compound & space group & system & functional & remark & formation energy per atom [eV per atom] & observed \\
\hline
Li2TaNbO4 & P-6m2 & 1 + 1 superlattice & r2SCAN & - & -2.65 & - \\
CsMgAgSe2 & Cmme & - & vdW-DF-cx & - & -0.97 & - \\
WMo2S2Se4 & Cm & - & PET-MAD-S 1.6+D3(BJ) (machine-learned potential) & - & -0.83 & - \\
ordered TaMo0.5W0.5N2 & Amm2 & - & RPA@r2SCAN & - & -0.73 & - \\
MgLaCu2 & R-3m & - & MACE-MPA-0 (machine-learned potential) & - & -0.18 & - \\
W2IrNi & Pmmm & - & r2SCAN & - & -0.09 & - \\
ZrTiNbN3 & P3m1 & - & r2SCAN & - & -1.65 & - \\
Pt2CuAl & P4/mmm & - & HSE06 & - & -0.85 & - \\
AlPS2Se2 & C2 & - & LDA & - & -0.52 & - \\
ordered ScZr0.5Ti0.5Ag4 & I4/mmm & - & HSE06 & - & -0.17 & - \\
ScNi4Au & F-43m & - & PBEsol & - & -0.42 & - \\
CaSnZnSb2 & Cmc2_1 & - & optB88-vdW & doubtful: it includes the strain energy of another functional's geometry & -0.37 & - \\
ZnRuAs & P4/nmm & - & r2SCAN+SOC & - & -0.24 & - \\
α-quartz SiO2 & - & - & SCAN+rVV10 & - & -3.11 & formation enthalpy = -910.94 kJ/mol (alpha, 298 K) \\
TaNbAu3 & Cmcm & - & AM05 & doubtful: it includes the strain energy of another functional's geometry & -0.12 & - \\
TaAu & P4/nmm & - & RPA@r2SCAN & - & -0.07 & - \\
ordered HgS0.25Se0.25Te0.5 & I-42m & - & HSE06 & doubtful: it includes the strain energy of another functional's geometry & -0.24 & - \\
ordered Hg0.25Zn0.75S0.25Te0.75 & R3m & - & optB88-vdW & - & -0.40 & - \\
LiZnPO4 & I-4 & - & r2SCAN+rVV10 & - & -2.35 & - \\
LaAgSi & I4_1md & - & r2SCAN & - & -0.57 & - \\
Al2B3P5 & Imm2 & - & r2SCAN & - & -0.39 & - \\
NaLuRuH6 & F-43m & - & mBEEF & - & -0.51 & - \\
TaTi3Si2Ge2 & Pm & - & HSE06 & doubtful: it includes the strain energy of another functional's geometry & -0.61 & - \\
NiVP2 & P6_3/mmc & - & vdW-DF2 & - & -0.43 & - \\